(10-10) hexagonal rhenium diboride surface | learned potential, on a structure that it relaxed and DFT didn't | adsorption energy of C by a learned potential, on a structure that it relaxed and DFT didn't 1.33 eV | adsorption energy of O by a learned potential, on a structure that it relaxed and DFT didn't -0.40 eV | adsorption energy of C less that of O by a learned potential, on a structure that it relaxed and DFT didn't 1.73 eV
Pd3Se2 (R32), (10-14) surface, slab: large | learned potential, on a structure that it relaxed and DFT didn't | adsorption energy of C by a learned potential, on a structure that it relaxed and DFT didn't 3.29 eV | adsorption energy of CH3 by a learned potential, on a structure that it relaxed and DFT didn't 0.70 eV | adsorption energy of C less that of CH3 by a learned potential, on a structure that it relaxed and DFT didn't 2.59 eV